Simulation summary

PBEsol ΔSCF on r2SCAN+rVV10 geometries run on HfO2(001) (monoclinic, aminated, 3.8 bridging NH2 + 3.8 bridging OH per nm²), surface Hf atom (bonded to 5 O and N, and to F of the adsorbate; 1.3 Å below the adsorbate-free surface's top heavy atom) beside reacted NF3 (split into F2N (on N) and F (on Hf)), adsorbate coverage of 0.95 per nm² (remark: its lab check passed, but had no case like this; the surface is metastable, as it has a lower form; its calibration, in a metal, may not carry over; other products may be lower; less sure for a transition metal in a compound) finished: Hf 4f7/2 core-level binding energy (CLBE, from the surface's pre-adsorption vacuum level, aligned to one measured peak) = 20.53 eV